First-principles data

silicon carbodiimide nitride (space group Aea2, #41), Mg<sub>i</sub> by HSE06 (remark: this charge state isn't settled) -> shortest Mg–N bond length, q = -1 2.08 angstrom, shortest Mg–N bond length, q = -2 2.05 angstrom, shortest Mg–N bond length, q = -4 2.23 angstrom